{"formula": "I-covered Al(111) at a coverage of 10.9 I atoms/nm², starting from the clean surface", "case": "reaction I(g) → I(surface), 0.83 nm² cell", "xc": "rev-vdW-DF2//r2SCAN+rVV10", "remark": "r2SCAN+rVV10 missed its lab check; a rebuilt layer, which a real surface needn't reach", "integral reaction energy at this coverage, averaged from zero coverage [eV]": -2.30}
{"formula": "previously adsorbate-free noncrystalline HfO2 surface in which 7.5 oxygen atoms per nm² have been exchanged for sulfur", "case": "reaction O(surface) + 1/2 S2(g) → S(surface) + 1/2 O2(g), 1.20 nm² cell", "xc": "r2SCAN+rVV10", "remark": "not checked against measurements; a rebuilt layer, which a real surface needn't reach; one patch of a glass that a learned potential made; the slab may be too thin", "integral reaction energy at this coverage, averaged from zero coverage [eV]": 2.05}
{"formula": "Cl-covered Cu(100) at a coverage of 1.0 Cl atoms/nm², starting from the clean surface", "case": "reaction 1/2 Cl2(g) → Cl(surface), 1.01 nm² cell", "xc": "r2SCAN+rVV10", "remark": "this method missed its lab check", "integral reaction energy at this coverage, averaged from zero coverage [eV]": -2.48}
{"formula": "(2×1)-reconstructed Si(100) with OH/H-capped dimers (one of each per dimer, every OH on the same side of the row) after OH→F exchange of 2.5 per nm²", "case": "reaction OH(surface) + HF(g) → F(surface) + H2O(g), 1.18 nm² cell", "xc": "RPBE//r2SCAN+rVV10", "remark": "r2SCAN+rVV10 missed its lab check on metals", "integral reaction energy at this coverage, averaged from zero coverage [eV]": -0.39, "average ΔE of reaction over the coverage range from 1.7 per nm² to the present coverage [eV]": -0.39}